First-principles data

r2SCAN-D4//PBE0-D3(BJ) predicts that the gas-phase reaction SiH3(hmds) → SiH3 + hmds (hmds: bis(trimethylsilyl)amido) (remark: not checked against measurements) has a bond strength as the dissociation enthalpy at T = 298 K of 413.1 kJ/mol.
rev-vdW-DF2 predicts that the surface reaction HCOOH_ads → HCO_ads + OH_ads over Cu(111) (remark: not checked against measurements) has a ΔE_rxn (species adsorbed separately) of 0.87 eV.